Simulation summary

Rb₂CaC₂O₆ (space group R-3m, no. 166) was studied in HSE06 hybrid DFT, where its calculated Eg^dir equals 6.38 eV and its calculated Eg (with SOC) equals 6.38 eV.
Sc₂YN₃ (space group P-3m1, no. 164) was studied in HSE06 hybrid DFT, where its calculated Eg^dir equals 1.76 eV.
Within HSE06 hybrid DFT, RuGdSr₂O₆ (space group P2₁/c, no. 14) is found to have a calculated Eg^dir of 2.36 eV.
Na3CrF6 (space group P21/c) was studied in HSE06 hybrid DFT, where its calculated Eg^dir equals 6.02 eV.
HgSr₂Se₃ (space group Cc, no. 9) was studied in r2SCAN+rVV10, where its calculated Eg^dir equals 1.32 eV.
ZrSrGe₂O₇ (space group C2, no. 5) was studied in HSE06 hybrid DFT, where its calculated Eg^dir equals 5.85 eV, its calculated Eg (with SOC) equals 5.85 eV, its density equals 4.72 g/cm3 and its energy relative to competing phases equals 0 meV per atom.
Within HSE06 hybrid DFT, Hf₂Ba₃O₇ (space group I4/mmm, no. 139) is found to have a calculated Eg^dir of 5.29 eV and a calculated Eg (with SOC) of 5.17 eV.
Within HSE06 hybrid DFT, V₃TmO₉ (space group C2/c, no. 15) (remark: 4f levels left out) is found to have a calculated Eg^dir of 4.29 eV.